Relaxed structures from a DFT study of these cases, among others:
- the reaction HF(g) → HF(surface, split or whole) on 4H-SiC(000-1), with one H on each top C atom, after adsorbing 1.0 HF per nm²
- the removal of one surface atom as SiF(g) on 4H-SiC(000-1), with one H on each top C atom, after adsorbing 1.0 HF per nm²
- the removal of one surface atom as Si(g) on 4H-SiC(000-1), with one H on each top C atom
- the reaction HF(g) → HF(surface, split or whole) on 4H-SiC(000-1), with one H on each top C atom, after adsorbing 2.0 HF per nm²
- the removal of one surface atom as SiF(g) on 4H-SiC(000-1), with one H on each top C atom, after adsorbing 2.0 HF per nm²
- the reaction HF(g) → HF(surface, split or whole) on 4H-SiC(000-1), with one H on each top C atom, after adsorbing 3.1 HF per nm²
- the removal of one surface atom as SiF3(g) on 4H-SiC(000-1), with one H on each top C atom, after adsorbing 3.1 HF per nm²
- the reaction HF(g) → HF(surface, split or whole) on 4H-SiC(000-1), with one H on each top C atom, after adsorbing 4.1 HF per nm²

They can include metastable forms and reference structures, such as a clean host or a free molecule. Learned potentials proposed many of the starting structures, and made any amorphous part.

The surface at one coverage (C48FH25Si48), relaxed in r2SCAN+rVV10 with the first 36 atoms held:
122
Lattice="10.6518 0 0 -5.3259 9.2248 0 0 0 30" pbc="T T F"
H 0 0 2
H 5.326 0 2
H 2.663 1.537 2
H 7.989 1.537 2
H 0 3.075 2
H 5.326 3.075 2
H -2.663 4.612 2
H 2.663 4.612 2
H 0 6.15 2
H 5.326 6.15 2
H -2.663 7.687 2
H 2.663 7.687 2
Si 0 0 3.491
Si 5.326 0 3.491
Si 2.663 1.537 3.491
Si 7.989 1.537 3.491
Si 0 3.075 3.491
Si 5.326 3.075 3.491
Si -2.663 4.612 3.491
Si 2.663 4.612 3.491
Si 0 6.15 3.491
Si 5.326 6.15 3.491
Si -2.663 7.687 3.491
Si 2.663 7.687 3.491
C 3.551 0 4.114
C 8.877 0 4.114
C 0.888 1.537 4.114
C 6.214 1.537 4.114
C -1.775 3.075 4.114
C 3.551 3.075 4.114
C 0.888 4.612 4.114
C 6.213 4.612 4.114
C -1.775 6.15 4.114
C 3.551 6.15 4.114
C -4.438 7.687 4.114
C 0.888 7.687 4.114
Si 3.547 0 6.001
Si 8.878 0 6.003
Si 0.887 1.538 6.008
Si 6.213 1.539 6.003
Si -1.773 3.078 6.001
Si 3.551 3.075 6.008
Si 0.888 4.612 6.008
Si 6.214 4.612 6.008
Si 3.552 6.146 6.001
Si -1.775 6.15 6.008
Si -4.439 7.687 6.008
Si 0.887 7.686 6.003
C 5.318 0 6.626
C 10.65 0 6.645
C 2.664 1.537 6.643
C 7.993 1.544 6.626
C -0.001 3.074 6.643
C 5.327 3.074 6.645
C -2.663 4.611 6.643
C 2.663 4.614 6.643
C 0.001 6.151 6.645
C 5.325 6.15 6.643
C -2.662 7.688 6.643
C 2.667 7.681 6.626
Si 5.308 0 8.502
Si 10.646 0 8.532
Si 2.663 1.536 8.53
Si 7.998 1.553 8.502
Si -0.001 3.075 8.53
Si 5.328 3.07 8.532
Si -2.662 4.612 8.53
Si 2.664 4.613 8.53
Si 5.324 6.15 8.53
Si 0.002 6.154 8.532
Si -2.663 7.688 8.53
Si 2.672 7.672 8.502
C 7.101 0 9.018
C 1.772 0 9.155
C 4.443 1.531 9.165
C 9.756 1.537 9.165
C 1.775 3.075 9.152
C 7.105 3.067 9.165
C -0.886 4.615 9.155
C 4.44 4.61 9.155
C -3.551 6.15 9.152
C 1.779 6.157 9.165
C -0.883 7.694 9.165
C 4.43 7.688 9.165
H 1.775 9.223 10.105
Si 1.775 0 11.045
Si 1.775 3.075 11.042
Si -0.888 4.612 11.045
Si 4.438 4.613 11.045
Si -3.551 6.15 11.042
Si 4.451 1.531 11.061
Si 9.752 1.529 11.061
Si 7.1 3.06 11.061
Si 1.774 6.165 11.062
Si -0.875 7.694 11.062
Si 4.426 7.696 11.062
C 0.001 0 11.644
C 2.665 1.538 11.637
C -0.001 3.072 11.637
C 5.325 3.076 11.644
C 2.661 4.614 11.637
C 7.987 4.61 11.637
C -0.001 6.148 11.644
C 5.325 6.152 11.637
C -2.661 7.687 11.637
C 5.265 0 11.808
C 8.019 1.59 11.808
C 2.693 7.635 11.808
Si 7.101 0 12.218
H 0.001 0 12.745
H 2.66 1.54 12.738
H 0.003 3.076 12.738
H 5.325 3.076 12.745
H -2.664 4.616 12.738
H 2.662 4.609 12.738
H -0.001 6.148 12.745
H 5.329 6.149 12.738
H -2.666 7.685 12.738
H 4.836 0 12.826
H 8.234 1.962 12.826
H 2.907 7.263 12.826
F 7.101 0 13.844

The surface at one coverage (C48F2H26Si48), relaxed in r2SCAN+rVV10 with the first 36 atoms held:
124
Lattice="10.6518 0 0 -5.3259 9.2248 0 0 0 30" pbc="T T F"
H 0 0 2
H 5.326 0 2
H 2.663 1.537 2
H 7.989 1.537 2
H 0 3.075 2
H 5.326 3.075 2
H -2.663 4.612 2
H 2.663 4.612 2
H 0 6.15 2
H 5.326 6.15 2
H -2.663 7.687 2
H 2.663 7.687 2
Si 0 0 3.491
Si 5.326 0 3.491
Si 2.663 1.537 3.491
Si 7.989 1.537 3.491
Si 0 3.075 3.491
Si 5.326 3.075 3.491
Si -2.663 4.612 3.491
Si 2.663 4.612 3.491
Si 0 6.15 3.491
Si 5.326 6.15 3.491
Si -2.663 7.687 3.491
Si 2.663 7.687 3.491
C 3.551 0 4.114
C 8.877 0 4.114
C 0.888 1.537 4.114
C 6.214 1.537 4.114
C -1.775 3.075 4.114
C 3.551 3.075 4.114
C 0.888 4.612 4.114
C 6.213 4.612 4.114
C -1.775 6.15 4.114
C 3.551 6.15 4.114
C -4.438 7.687 4.114
C 0.888 7.687 4.114
Si 3.55 0 6.012
Si 8.878 0.002 5.998
Si 0.889 1.537 6.006
Si 6.21 1.538 6.004
Si -1.776 3.076 6.006
Si 3.552 3.072 6.004
Si 0.889 4.614 5.998
Si 6.213 4.612 6.012
Si -1.779 6.15 6.004
Si 3.552 6.15 6.006
Si -4.436 7.684 6.004
Si 0.887 7.689 6.006
C 5.328 -0.001 6.648
C 2.661 1.539 6.648
C 7.981 1.536 6.63
C 0.004 3.083 6.631
C 5.326 3.075 6.647
C -2.661 4.612 6.648
C 2.666 4.605 6.63
C -0.007 6.149 6.63
C 5.324 6.151 6.648
C -2.663 7.688 6.647
C 2.667 7.695 6.631
C 5.329 9.218 6.63
Si 2.658 1.538 8.539
Si 7.971 1.536 8.509
Si 0.011 3.095 8.511
Si 5.325 3.074 8.536
Si -2.66 4.609 8.538
Si 2.671 4.597 8.509
Si -0.018 6.149 8.509
Si 5.321 6.151 8.538
Si -2.664 7.686 8.536
Si 2.674 7.707 8.511
Si 0.003 9.221 8.538
Si 5.334 9.209 8.509
C -0.886 1.54 9.021
C 1.777 6.153 9.021
C 1.767 0.001 9.165
C 4.437 1.535 9.157
C 1.77 3.082 9.178
C 7.106 3.068 9.165
C -0.879 4.611 9.178
C 4.43 4.613 9.165
C 7.1 6.147 9.157
C -0.883 7.681 9.165
C 4.433 7.694 9.178
C 1.784 9.224 9.178
H -0.888 1.538 10.108
H 1.777 6.15 10.108
Si 4.439 1.539 11.047
Si -3.55 6.151 11.047
Si 1.764 0.009 11.06
Si 1.763 3.08 11.08
Si 7.114 3.069 11.059
Si -0.877 4.604 11.079
Si 4.426 4.621 11.06
Si -0.875 7.682 11.059
Si 4.425 7.693 11.079
Si 1.786 9.217 11.08
C 5.327 0.002 11.641
C 2.663 1.539 11.641
C 5.328 3.078 11.633
C -2.662 4.614 11.641
C 5.326 6.152 11.641
C -2.661 7.691 11.634
C 7.926 1.538 11.8
C 0.029 3.125 11.813
C 2.694 4.558 11.8
C -0.063 6.15 11.8
C 2.692 7.738 11.813
C -5.295 9.17 11.8
Si 9.762 1.534 12.213
Si 1.773 6.147 12.213
H 2.665 1.534 12.742
H 5.328 3.076 12.734
H 7.984 4.611 12.742
H 5.327 6.146 12.742
H -2.661 7.689 12.735
H -0.006 9.224 12.742
H 7.503 1.54 12.82
H 0.235 3.483 12.838
H 2.907 4.193 12.821
H -0.486 6.152 12.82
H 2.899 8.095 12.838
H -5.082 8.805 12.821
F 9.758 1.528 13.836
F 1.769 6.141 13.836

The surface at one coverage (C48F2H26Si48), relaxed in r2SCAN+rVV10 with the first 36 atoms held:
124
Lattice="10.6518 0 0 -5.3259 9.2248 0 0 0 30" pbc="T T F"
H 0 0 2
H 5.326 0 2
H 2.663 1.537 2
H 7.989 1.537 2
H 0 3.075 2
H 5.326 3.075 2
H -2.663 4.612 2
H 2.663 4.612 2
H 0 6.15 2
H 5.326 6.15 2
H -2.663 7.687 2
H 2.663 7.687 2
Si 0 0 3.491
Si 5.326 0 3.491
Si 2.663 1.537 3.491
Si 7.989 1.537 3.491
Si 0 3.075 3.491
Si 5.326 3.075 3.491
Si -2.663 4.612 3.491
Si 2.663 4.612 3.491
Si 0 6.15 3.491
Si 5.326 6.15 3.491
Si -2.663 7.687 3.491
Si 2.663 7.687 3.491
C 3.551 0 4.114
C 8.877 0 4.114
C 0.888 1.537 4.114
C 6.214 1.537 4.114
C -1.775 3.075 4.114
C 3.551 3.075 4.114
C 0.888 4.612 4.114
C 6.213 4.612 4.114
C -1.775 6.15 4.114
C 3.551 6.15 4.114
C -4.438 7.687 4.114
C 0.888 7.687 4.114
Si 3.547 0 6.004
Si 0.887 1.537 6.012
Si 6.211 1.537 5.999
Si -1.772 3.079 5.998
Si 3.547 3.075 6.004
Si 0.887 4.612 6.013
Si 6.213 4.614 6.006
Si 3.553 6.146 6.004
Si -1.773 6.154 6.004
Si -4.438 7.688 6.013
Si 0.887 7.686 6.006
Si 3.554 9.221 5.998
C 5.32 0.001 6.631
C 2.665 1.537 6.648
C 7.996 1.537 6.608
C 5.32 3.074 6.631
C -2.659 4.619 6.631
C 2.664 4.612 6.648
C 5.326 6.149 6.65
C 0 6.15 6.65
C -2.662 7.687 6.648
C 2.667 7.681 6.631
C 10.648 0.001 6.651
C -0.004 3.074 6.651
Si 5.313 0.003 8.51
Si 10.643 0.001 8.542
Si 2.665 1.538 8.537
Si 8.003 1.538 8.472
Si -0.009 3.074 8.542
Si 5.313 3.072 8.51
Si -2.653 4.628 8.51
Si 2.664 4.611 8.538
Si 5.328 6.145 8.54
Si 0.002 6.154 8.54
Si -2.662 7.689 8.538
Si 2.673 7.671 8.51
C 7.105 0.003 9.029
C 7.105 3.072 9.029
C 1.771 0.002 9.156
C 4.452 1.538 9.176
C 9.738 1.538 9.184
C 1.771 3.073 9.156
C -0.895 4.615 9.171
C 4.444 4.603 9.17
C -3.546 6.144 9.169
C 1.78 6.156 9.169
C -0.881 7.697 9.17
C 4.431 7.685 9.171
H 7.12 0.04 10.118
H 7.12 3.035 10.118
Si 1.777 0.006 11.046
Si 1.777 3.069 11.046
Si 4.483 1.538 11.074
Si 9.72 1.538 11.088
Si -0.897 4.604 11.066
Si 4.454 4.606 11.065
Si 7.103 6.144 11.064
Si 1.777 6.156 11.064
Si -0.872 7.694 11.065
Si 4.429 7.695 11.066
C -0.003 0.006 11.645
C 2.681 1.538 11.634
C -0.003 3.068 11.645
C 2.666 4.607 11.637
C 0.002 6.146 11.644
C 5.328 6.154 11.644
C -2.66 7.692 11.637
C 5.275 3.079 11.813
C -2.624 4.685 11.821
C 2.702 7.615 11.821
C -0.051 9.221 11.813
C 8.075 1.538 12.067
Si 7.091 3.132 12.301
Si 1.765 9.168 12.301
H 2.67 1.538 12.735
H 0.007 3.079 12.746
H 2.66 4.605 12.738
H 0.006 6.149 12.746
H 5.332 6.15 12.746
H -2.666 7.695 12.738
H -5.319 9.221 12.746
H 4.824 0.008 12.822
H 4.824 3.067 12.822
H -2.392 5.08 12.826
H 2.934 7.219 12.826
H 8.574 1.538 13.058
F 6.999 3.264 13.917
F 1.673 9.036 13.917

The surface at one coverage (C48F3H27Si48), relaxed in r2SCAN+rVV10 with the first 36 atoms held:
126
Lattice="10.6518 0 0 -5.3259 9.2248 0 0 0 30" pbc="T T F"
H 0 0 2
H 5.326 0 2
H 2.663 1.537 2
H 7.989 1.537 2
H 0 3.075 2
H 5.326 3.075 2
H -2.663 4.612 2
H 2.663 4.612 2
H 0 6.15 2
H 5.326 6.15 2
H -2.663 7.687 2
H 2.663 7.687 2
Si 0 0 3.491
Si 5.326 0 3.491
Si 2.663 1.537 3.491
Si 7.989 1.537 3.491
Si 0 3.075 3.491
Si 5.326 3.075 3.491
Si -2.663 4.612 3.491
Si 2.663 4.612 3.491
Si 0 6.15 3.491
Si 5.326 6.15 3.491
Si -2.663 7.687 3.491
Si 2.663 7.687 3.491
C 3.551 0 4.114
C 8.877 0 4.114
C 0.888 1.537 4.114
C 6.214 1.537 4.114
C -1.775 3.075 4.114
C 3.551 3.075 4.114
C 0.888 4.612 4.114
C 6.213 4.612 4.114
C -1.775 6.15 4.114
C 3.551 6.15 4.114
C -4.438 7.687 4.114
C 0.888 7.687 4.114
Si 8.872 0 6.008
Si 0.883 1.538 6.001
Si 6.217 1.534 6
Si -1.775 3.075 6.016
Si 3.551 3.078 5.994
Si 0.885 4.612 6.008
Si 6.217 4.617 6.001
Si -1.774 6.146 6.008
Si 3.55 6.151 6.01
Si -4.438 7.69 6.002
Si 0.889 7.683 6.007
Si -1.774 9.222 6.002
C 10.644 -0.001 6.635
C 2.661 1.544 6.613
C 5.333 3.075 6.612
C 2.657 4.609 6.638
C 5.33 6.157 6.637
C -2.66 7.681 6.636
C 0.003 9.219 6.635
C 7.986 1.539 6.655
C 0.004 3.073 6.654
C 7.986 4.612 6.655
C 0 6.151 6.651
C 2.664 7.687 6.654
Si 10.634 0.001 8.517
Si 7.98 1.538 8.549
Si 2.661 1.552 8.48
Si 0.007 3.069 8.547
Si 5.34 3.076 8.479
Si 2.651 4.606 8.521
Si 7.982 4.613 8.549
Si -0.001 6.15 8.543
Si 5.338 6.17 8.52
Si -2.655 7.677 8.519
Si 2.664 7.683 8.546
Si 0.005 9.212 8.517
C 1.777 0.008 9.034
C 4.439 1.542 9.039
C 4.445 4.612 9.035
C 9.764 1.533 9.17
C 1.797 3.058 9.193
C 7.076 3.077 9.185
C -0.888 4.608 9.158
C 1.78 6.139 9.169
C -3.554 6.16 9.184
C -0.893 7.698 9.177
C 4.445 7.688 9.183
C 1.766 9.222 9.173
H 1.802 0.039 10.122
H 4.417 1.57 10.129
H 4.462 4.571 10.123
Si -0.882 4.612 11.047
Si 7.091 0.011 11.068
Si -0.876 1.54 11.063
Si 1.826 3.042 11.099
Si 7.063 3.082 11.088
Si 1.785 6.143 11.062
Si 7.09 6.159 11.085
Si -0.906 7.719 11.075
Si 4.443 7.686 11.083
C 7.987 1.549 11.642
C 0.021 3.076 11.639
C -2.661 4.614 11.642
C -0.004 6.159 11.631
C 2.659 7.689 11.642
C 10.568 0.007 11.811
C 2.608 4.611 11.804
C 5.362 6.224 11.828
C -2.637 7.64 11.807
C 0.039 9.164 11.824
C 2.629 1.606 12.071
C 5.431 3.095 12.078
Si 4.422 4.673 12.301
Si -3.596 9.185 12.296
Si 4.486 1.498 12.388
H 7.992 1.54 12.743
H 0.001 3.076 12.741
H -2.65 4.617 12.743
H -0.004 6.153 12.733
H 2.659 7.683 12.743
H 10.118 0.009 12.82
H 2.162 4.607 12.816
H 5.583 6.604 12.841
H -2.406 7.262 12.819
H 0.272 8.743 12.819
H 2.364 2.033 13.061
H 5.943 3.136 13.061
F 4.316 4.802 13.913
F -3.676 9.029 13.906
F 4.545 1.347 13.999

The surface at one coverage (C48F3H27Si48), relaxed in r2SCAN+rVV10 with the first 36 atoms held:
126
Lattice="10.6518 0 0 -5.3259 9.2248 0 0 0 30" pbc="T T F"
H 0 0 2
H 5.326 0 2
H 2.663 1.537 2
H 7.989 1.537 2
H 0 3.075 2
H 5.326 3.075 2
H -2.663 4.612 2
H 2.663 4.612 2
H 0 6.15 2
H 5.326 6.15 2
H -2.663 7.687 2
H 2.663 7.687 2
Si 0 0 3.491
Si 5.326 0 3.491
Si 2.663 1.537 3.491
Si 7.989 1.537 3.491
Si 0 3.075 3.491
Si 5.326 3.075 3.491
Si -2.663 4.612 3.491
Si 2.663 4.612 3.491
Si 0 6.15 3.491
Si 5.326 6.15 3.491
Si -2.663 7.687 3.491
Si 2.663 7.687 3.491
C 3.551 0 4.114
C 8.877 0 4.114
C 0.888 1.537 4.114
C 6.214 1.537 4.114
C -1.775 3.075 4.114
C 3.551 3.075 4.114
C 0.888 4.612 4.114
C 6.213 4.612 4.114
C -1.775 6.15 4.114
C 3.551 6.15 4.114
C -4.438 7.687 4.114
C 0.888 7.687 4.114
Si 3.551 0 6.007
Si 8.877 0.001 6
Si 0.887 1.538 6.007
Si 6.213 1.536 6.007
Si -1.775 3.075 6.007
Si 3.551 3.074 6
Si 0.888 4.612 6.006
Si 6.213 4.613 6.006
Si -1.775 6.15 6.002
Si 3.551 6.15 6.005
Si -4.439 7.687 6.006
Si 0.888 7.687 6.006
C 10.65 -0.001 6.638
C 2.663 1.54 6.638
C 7.988 1.535 6.638
C 0 3.078 6.645
C 5.324 3.075 6.638
C -2.661 4.614 6.64
C 2.666 4.607 6.633
C -0.004 6.15 6.64
C 5.324 6.15 6.644
C -2.661 7.686 6.64
C 2.666 7.692 6.633
C 0 9.221 6.645
Si 10.65 0.001 8.521
Si 2.663 1.539 8.521
Si 7.989 1.536 8.521
Si 0.002 3.08 8.532
Si 5.324 3.074 8.521
Si 2.672 4.599 8.513
Si 7.986 4.615 8.523
Si -0.01 6.15 8.524
Si 5.318 6.15 8.53
Si -2.666 7.684 8.523
Si 2.672 7.701 8.513
Si 0.002 9.22 8.532
C 1.775 0.001 9.136
C -0.887 1.54 9.146
C 4.439 1.534 9.145
C 7.101 3.074 9.136
C 1.784 6.15 9.06
C 7.095 6.15 9.15
C 1.778 3.078 9.166
C -0.889 4.62 9.175
C 4.434 4.61 9.166
C -0.889 7.68 9.175
C 4.434 7.69 9.166
C 1.778 9.221 9.165
H 1.827 6.149 10.149
Si 1.771 0.003 11.021
Si -0.888 1.543 11.033
Si 4.438 1.531 11.033
Si 7.097 3.072 11.021
Si 7.085 6.15 11.039
Si 7.101 0.026 11.062
Si 1.775 3.049 11.062
Si -0.931 4.592 11.068
Si 4.459 4.594 11.063
Si -0.931 7.707 11.068
Si 4.459 7.706 11.062
C 0.02 0.024 11.625
C 2.668 1.509 11.624
C 7.994 1.566 11.624
C -0.003 3.079 11.641
C 5.346 3.051 11.624
C 7.95 4.603 11.63
H 0.847 6.149 11.6
C 5.315 6.15 11.644
C -2.702 7.696 11.63
C -0.003 9.221 11.641
C -0.208 6.15 11.848
C 2.787 4.394 11.86
C 2.787 7.905 11.858
H 2.263 5.328 11.971
H 2.262 6.97 11.964
H 0.031 0.025 12.725
H 5.325 0.023 12.74
H 2.663 1.499 12.724
H 7.989 1.575 12.725
H 5.357 3.05 12.725
H -0.001 3.052 12.74
H 7.922 4.59 12.729
H 5.328 6.15 12.745
H -2.73 7.71 12.729
H 2.982 4.046 12.882
H 2.978 8.248 12.882
Si -0.211 6.15 13.657
F 0.531 4.896 14.279
F -1.657 6.147 14.303
F 0.525 7.406 14.28

The surface at one coverage (C48F4H28Si48), relaxed in r2SCAN+rVV10 with the first 36 atoms held:
128
Lattice="10.6518 0 0 -5.3259 9.2248 0 0 0 30" pbc="T T F"
H 0 0 2
H 5.326 0 2
H 2.663 1.537 2
H 7.989 1.537 2
H 0 3.075 2
H 5.326 3.075 2
H -2.663 4.612 2
H 2.663 4.612 2
H 0 6.15 2
H 5.326 6.15 2
H -2.663 7.687 2
H 2.663 7.687 2
Si 0 0 3.491
Si 5.326 0 3.491
Si 2.663 1.537 3.491
Si 7.989 1.537 3.491
Si 0 3.075 3.491
Si 5.326 3.075 3.491
Si -2.663 4.612 3.491
Si 2.663 4.612 3.491
Si 0 6.15 3.491
Si 5.326 6.15 3.491
Si -2.663 7.687 3.491
Si 2.663 7.687 3.491
C 3.551 0 4.114
C 8.877 0 4.114
C 0.888 1.537 4.114
C 6.214 1.537 4.114
C -1.775 3.075 4.114
C 3.551 3.075 4.114
C 0.888 4.612 4.114
C 6.213 4.612 4.114
C -1.775 6.15 4.114
C 3.551 6.15 4.114
C -4.438 7.687 4.114
C 0.888 7.687 4.114
Si 8.877 0.001 6.003
Si 0.883 1.538 6.002
Si 6.214 1.536 6.004
Si -1.776 3.075 6.01
Si 3.55 3.075 5.998
Si 0.888 4.613 6.009
Si 6.215 4.616 6.002
Si -1.775 6.15 6.006
Si 3.551 6.15 6.008
Si -4.438 7.687 6.01
Si 0.889 7.684 6.002
Si -1.776 9.223 6.005
C 0 -0.001 6.641
C 2.656 1.539 6.624
C 7.987 1.535 6.642
C 0.001 3.078 6.648
C 5.328 3.082 6.625
C -2.662 4.613 6.644
C 2.667 4.606 6.639
C 5.324 6.149 6.647
C -0.004 6.151 6.645
C -2.659 7.687 6.647
C 2.665 7.693 6.636
C 0.003 9.215 6.635
Si -0.001 0.001 8.526
Si 2.646 1.539 8.499
Si 7.984 1.536 8.527
Si 0.003 3.078 8.537
Si 5.333 3.089 8.5
Si 2.675 4.595 8.523
Si 7.985 4.615 8.53
Si 5.32 6.148 8.536
Si -0.01 6.151 8.531
Si -2.662 7.688 8.534
Si 2.671 7.701 8.519
Si 0.01 9.204 8.516
C 4.438 1.535 9.017
C 1.78 0.008 9.149
C 9.761 1.539 9.144
C 1.784 6.148 9.063
C 1.783 3.07 9.176
C 7.092 3.073 9.151
C -0.889 4.619 9.175
C 4.439 4.601 9.178
C 7.097 6.152 9.152
C -0.884 7.686 9.194
C 4.435 7.689 9.165
C 1.77 9.222 9.176
H 4.431 1.548 10.103
H 1.819 6.158 10.152
Si 1.785 0.01 11.038
Si -0.887 1.541 11.03
Si 7.084 3.063 11.041
Si 7.084 6.15 11.041
Si 7.09 0.037 11.075
Si 1.787 3.039 11.076
Si -0.93 4.589 11.066
Si 4.46 4.578 11.079
Si -0.932 7.718 11.096
Si 4.459 7.705 11.06
C 0.022 0.022 11.618
C 7.996 1.567 11.627
C -0.001 3.074 11.632
C 7.95 4.601 11.629
H 0.842 6.149 11.63
C 5.314 6.147 11.642
C -2.705 7.696 11.634
C 2.607 1.507 11.79
C 5.378 3.103 11.793
C 2.776 4.411 11.844
C 0.03 9.169 11.807
H 2.257 5.353 11.862
C -0.217 6.143 11.861
C 2.787 7.911 11.852
H 2.259 6.98 11.975
Si 4.437 1.532 12.21
H 0.026 0.023 12.719
H 7.995 1.574 12.728
H -0.007 3.044 12.729
H 7.927 4.591 12.729
H 5.326 6.154 12.742
H -2.738 7.711 12.732
H 2.179 1.501 12.809
H 5.597 3.47 12.811
H 0.266 8.838 12.832
H 2.931 4.133 12.895
H 2.984 8.258 12.875
Si -0.236 6.097 13.675
F 4.428 1.545 13.831
F 0.269 4.723 14.278
F -1.666 6.328 14.309
F 0.715 7.186 14.319

The surface at one coverage (C48F4H28Si48), relaxed in r2SCAN+rVV10 with the first 36 atoms held:
128
Lattice="10.6518 0 0 -5.3259 9.2248 0 0 0 30" pbc="T T F"
H 0 0 2
H 5.326 0 2
H 2.663 1.537 2
H 7.989 1.537 2
H 0 3.075 2
H 5.326 3.075 2
H -2.663 4.612 2
H 2.663 4.612 2
H 0 6.15 2
H 5.326 6.15 2
H -2.663 7.687 2
H 2.663 7.687 2
Si 0 0 3.491
Si 5.326 0 3.491
Si 2.663 1.537 3.491
Si 7.989 1.537 3.491
Si 0 3.075 3.491
Si 5.326 3.075 3.491
Si -2.663 4.612 3.491
Si 2.663 4.612 3.491
Si 0 6.15 3.491
Si 5.326 6.15 3.491
Si -2.663 7.687 3.491
Si 2.663 7.687 3.491
C 3.551 0 4.114
C 8.877 0 4.114
C 0.888 1.537 4.114
C 6.214 1.537 4.114
C -1.775 3.075 4.114
C 3.551 3.075 4.114
C 0.888 4.612 4.114
C 6.213 4.612 4.114
C -1.775 6.15 4.114
C 3.551 6.15 4.114
C -4.438 7.687 4.114
C 0.888 7.687 4.114
Si 3.551 -0.001 6.011
Si 8.879 0.002 6.002
Si 0.888 1.538 6.012
Si 6.215 1.533 6.004
Si -1.775 3.075 6.011
Si 3.551 3.072 5.998
Si 0.883 4.612 6
Si 6.215 4.612 6.005
Si -1.779 6.15 6.003
Si 3.551 6.152 6.001
Si -4.437 7.69 6.003
Si 0.888 7.687 6.008
C 2.665 1.541 6.645
C 7.989 1.536 6.644
C 5.328 3.068 6.627
C -2.663 4.613 6.647
C 2.658 4.609 6.617
C -0.008 6.149 6.634
C 5.328 6.156 6.631
C -2.662 7.685 6.646
C 2.669 7.694 6.633
C 5.325 9.222 6.644
C 0.003 3.078 6.651
C 0.001 9.222 6.652
Si 2.669 1.543 8.532
Si 7.991 1.535 8.53
Si 0.007 3.08 8.542
Si 5.333 3.058 8.504
Si 2.653 4.603 8.487
Si 7.982 4.613 8.535
Si -0.018 6.15 8.515
Si 5.328 6.162 8.51
Si -2.667 7.684 8.533
Si 2.674 7.7 8.515
Si 0.005 9.22 8.543
Si 5.325 9.221 8.532
C 4.436 4.609 9.032
C 1.773 6.156 9.043
C 1.778 0.004 9.143
C -0.883 1.538 9.148
C 4.445 1.54 9.167
C 1.789 3.087 9.18
C 7.094 3.073 9.154
C -0.889 4.619 9.179
C 7.088 6.147 9.165
C -0.888 7.677 9.176
C 4.435 7.676 9.185
C 1.783 9.218 9.171
H 4.412 4.615 10.12
H 1.774 6.182 10.13
Si 1.776 0 11.027
Si -0.875 1.535 11.035
Si 7.096 3.071 11.042
Si 7.109 0.019 11.069
Si 4.444 1.537 11.063
Si 1.809 3.061 11.083
Si -0.92 4.585 11.074
Si 7.078 6.135 11.061
Si -0.921 7.695 11.07
Si 4.455 7.669 11.092
H 2.495 5.388 11.435
C 0.021 0.004 11.626
C 2.672 1.509 11.642
C 8.007 1.561 11.621
C 0.016 3.072 11.64
C 7.961 4.596 11.637
C -2.696 7.69 11.625
C 0.002 9.211 11.642
H 0.863 6.112 11.694
C 5.402 2.966 11.823
C 5.357 6.177 11.827
C -0.207 6.138 11.871
C 2.783 7.899 11.883
C 2.715 4.464 11.951
H 2.241 6.982 12.05
Si 4.541 4.541 12.31
H 0.035 0.019 12.727
H 5.332 0.003 12.742
H 2.668 1.498 12.742
H 8.006 1.57 12.722
H 0.006 3.046 12.739
H 7.932 4.582 12.737
H -2.723 7.712 12.722
H 5.655 2.558 12.817
H 5.59 6.564 12.836
H 2.233 4.541 12.934
H 3.001 8.28 12.889
Si -0.289 6.155 13.682
F 4.651 4.553 13.924
F 0.3 4.841 14.342
F -1.746 6.294 14.282
F 0.548 7.345 14.303
